Calculated properties

1. GaP–GaAs alloy (40% GaAs) doped with Be to 10^19.24 cm⁻³, grown at 1000 °C, anion share 0.8 and a hydrogen partial pressure of 10^−2 bar, with a post-growth anneal at 500 °C: our DFT code (r²SCAN) (remark: in holes, at the solubility limit) log10 of the doping limit per cm³ 20.09
2. Ga-doped (10^18.7 cm⁻³) GeSi with x_Si = 50% and a growth temperature of 450 °C: VASP (PBEsol with hybrid band edges) (remark: in holes, at the solubility limit) log10 of the doping limit per cm³ 19.18
3. CdTe–ZnTe alloy (50% ZnTe) doped with P to 10^16.8 cm⁻³, grown at 1000 °C, anion share 0.15 and a hydrogen partial pressure of 10^0 bar, with a post-growth anneal at 400 °C: VASP (PBEsol with hybrid band edges) (remark: in holes, at the solubility limit) log10 of the doping limit per cm³ 18.99
4. WS$_{2}$ with 10^19.3 niobium dopant atoms per cubic centimetre, synthesized at 1100 °C with the anion share set to 0.9: VASP (PBEsol) (remark: in holes, at the solubility limit) log10 of the doping limit per cm³ 20.97
5. ZnSe with 10^19 lithium dopant atoms per cubic centimetre, synthesized at 1000 °C with the anion share set to 1: VASP (PBEsol) (remark: in holes, at the solubility limit) log10 of the doping limit per cm³ 20.18
6. SnSe with 10^20 silver dopant atoms per cubic centimetre, synthesized at 700 °C with the anion share set to 1: our DFT code (r²SCAN) (remark: in holes, at the solubility limit) log10 of the doping limit per cm³ 20.47
7. 4H-SiC sample with 10^19.5 aluminum impurity atoms per cubic centimeter, grown at an anion share of 1 and a temperature of 1850 °C: HSE06 defect energies in mass action (remark: in holes, at the solubility limit) log10 of the doping limit per cm³ 18.75
8. GaP, doped with 10^17.7 cm⁻³ Be, grown at 900 °C with anion share 0.45 and 10^−2 bar of hydrogen, annealed at 500 °C: VASP (PBEsol with hybrid band edges) (remark: in holes, at the solubility limit) log10 of the doping limit per cm³ 19.17
9. AlAs–GaAs alloy (20% GaAs) with Cd and Te doping concentrations of 10^19 and 10^18.7 cm⁻³, respectively, grown at 900 °C with anion share 0.85: VASP (PBEsol with hybrid band edges) (remark: in holes, at the solubility limit) log10 of the doping limit per cm³ 17.94
10. SnS with 10^18.4 sodium dopant atoms per cubic centimetre, synthesized at 370 °C with the anion share set to 1: our DFT code (r²SCAN) (remark: in holes, at the solubility limit) log10 of the doping limit per cm³ 20.25
11. 650 °C-grown SnS + 50% SnSe alloy (anion share 1, Ag dopant at 10^19.6 atoms/cm³): our DFT code (r²SCAN) (remark: in holes, at the solubility limit) log10 of the doping limit per cm³ 20.38
12. Si–5% Ge alloy with zinc doping of 10^15.4 cm⁻³, grown at 700 °C and a hydrogen partial pressure of 10^0 bar: our DFT code (r²SCAN) (remark: in holes, at the solubility limit) log10 of the doping limit per cm³ 14.37
13. Ge, doped with 10^19.8 cm⁻³ Ga, grown at 820 °C: VASP (PBEsol with hybrid band edges) (remark: in holes, at the solubility limit) log10 of the doping limit per cm³ 20.60
14. BP with 10^19 beryllium dopant atoms per cubic centimetre, synthesized at 1100 °C with the anion share set to 0.35: VASP (PBEsol with hybrid band edges) (remark: in holes, at the solubility limit) log10 of the doping limit per cm³ 18.87
15. GaSe with 10^16.55 beryllium dopant atoms per cubic centimetre, synthesized at 550 °C with the anion share set to 1: VASP (PBEsol with hybrid band edges) (remark: in holes, at the solubility limit) log10 of the doping limit per cm³ 13.67
16. silicon containing 10^20.4 gallium atoms per cm³ and grown at 900 °C: VASP (PBEsol with hybrid band edges) (remark: in holes, at the solubility limit) log10 of the doping limit per cm³ 19.47
17. GaAs:Cd,O ([Cd] = 10^16.1 cm⁻³, [O] = 10^17.2 cm⁻³) grown at 875 °C with anion share 0.5: VASP (PBEsol) (remark: in holes, at the solubility limit) log10 of the doping limit per cm³ 19.82
18. CuScO2, doped with 10^19.85 cm⁻³ Mg, grown at 835 °C with anion share 1 and copper share 0: VASP (PBEsol with hybrid band edges) (remark: in holes, at the solubility limit) log10 of the doping limit per cm³ 17.44
19. ZnTe with 10^16.8 lithium dopant atoms per cubic centimetre, synthesized at 600 °C with the anion share set to 0.98: our DFT code (r²SCAN) (remark: in holes, at the solubility limit) log10 of the doping limit per cm³ 20.02
20. BP–BAs alloy (40% BAs) doped with Ge to 10^16.8 cm⁻³, grown at 900 °C, anion share 0 and a hydrogen partial pressure of 10^−3 bar, with a post-growth anneal at 575 °C: our DFT code (r²SCAN) (remark: in holes, at the solubility limit) log10 of the doping limit per cm³ 17.86
21. 10^18 cm⁻³ Zn-doped CuInSe$_{2}$ from growth at 600 °C, Cu share 1 and anion share 1: VASP (PBEsol) (remark: in holes, at the solubility limit) log10 of the doping limit per cm³ 20.87
22. magnesium-doped GaAs with a dopant concentration of 10^16.87 cm⁻³, annealed at 500 °C after growth at 930 °C, an anion share of 0 and a hydrogen partial pressure of 10^−2 bar: VASP (PBEsol) (remark: in holes, at the solubility limit) log10 of the doping limit per cm³ 19.62
23. 550 °C-grown GaSb + 20% GaAs alloy (anion share 0.42, Zn dopant at 10^15.3 atoms/cm³): our DFT code (r²SCAN) (remark: in holes, at the solubility limit) log10 of the doping limit per cm³ 20.55
24. GaSb, doped with 10^17.6 cm⁻³ Si and 10^19.2 cm⁻³ B, grown at 625 °C with anion share 0.5 and 10^−2 bar of hydrogen, annealed at 450 °C: VASP (PBEsol) (remark: in holes, at the solubility limit) log10 of the doping limit per cm³ 19.65
25. WSe$_{2}$ with 10^20.7 tantalum dopant atoms per cubic centimetre, synthesized at 1100 °C with the anion share set to 0.5: VASP (PBEsol) (remark: in holes, at the solubility limit) log10 of the doping limit per cm³ 21.21
26. zinc-doped GaAs with a dopant concentration of 10^18.8 cm⁻³, annealed at 475 °C after growth at 475 °C, an anion share of 0.7 and a hydrogen partial pressure of 10^−1 bar: VASP (PBEsol with hybrid band edges) (remark: in holes, at the solubility limit) log10 of the doping limit per cm³ 19.38
27. GaSb, doped with 10^20.15 cm⁻³ Zn, grown at 700 °C with anion share 1: VASP (PBEsol) (remark: in holes, at the solubility limit) log10 of the doping limit per cm³ 20.81
28. 1025 °C-grown WS$_{2}$ + 20% MoS$_{2}$ alloy (anion share 0.7, Ta dopant at 10^20.55 atoms/cm³): our DFT code (r²SCAN) (remark: in holes, at the solubility limit) log10 of the doping limit per cm³ 20.78
29. 300 °C-grown SnS + 30% SnSe alloy (anion share 1, Na dopant at 10^18.4 atoms/cm³): VASP (PBEsol) (remark: in holes, at the solubility limit) log10 of the doping limit per cm³ 20.16
30. silicon-doped BP with a dopant concentration of 10^19.6 cm⁻³, annealed at 700 °C after growth at 1100 °C, an anion share of 0 and a hydrogen partial pressure of 10^−1 bar: our DFT code (r²SCAN) (remark: in holes, at the solubility limit) log10 of the doping limit per cm³ 19.48
31. AlGaN:Si (Al content 79%, Si concentration 10^19 cm⁻³, T$_{growth}$ = 810 °C, Δμ(N) = −1.1 eV): HSE (32% exact exchange) defect energies with charge neutrality (remark: the most electrons that any dose of the donor gives) log10 of the doping limit per cm³ 15.75
32. ZnTe, doped with 10^18.06 cm⁻³ As, grown at 1000 °C with anion share 0.5 and 10^−1 bar of hydrogen, annealed at 500 °C: VASP (PBEsol with hybrid band edges) (remark: in holes, at the solubility limit) log10 of the doping limit per cm³ 19.23